1. cubic Sc$_{3}$AlO (Pm$\bar{3}$m, cubic), -1.5% biaxial strain in the (111) plane: DFT (r2SCAN) mean atomic volume 16.5 Å3/atom